TlSe-type In<sub>0.5</sub>Ga<sub>0.5</sub>Se by vdW-DF-cx -> formation energy -0.5 eV/atom
K<sub>2</sub>PdP<sub>2</sub> (space group Cmcm) by r²SCAN -> formation energy -0.4 eV/atom
Cd(OH)<sub>2</sub> (space group P-3m1) by r²SCAN -> formation energy -1.2 eV/atom [experimental value: formation enthalpy = -1.162 eV/atom (298.15 K, precipitated)]
Si<sub>2</sub>PF<sub>11</sub> (space group Cm) by r2SCAN+rVV10 -> formation energy -3.1 eV/atom
Sb2O2ClF (space group Cm) by HSE06+D3 -> formation energy -1.5 eV/atom
Pb<sub>2</sub>TeO<sub>5</sub> (space group C2/c) by r²SCAN -> formation energy -1.3 eV/atom
Na<sub>3</sub>Al<sub>3</sub>(BO<sub>3</sub>)<sub>4</sub> (space group F-43c) by r²SCAN -> formation energy -2.8 eV/atom
BaCaRh2H6 (space group P4mm) by r²SCAN -> formation energy -0.6 eV/atom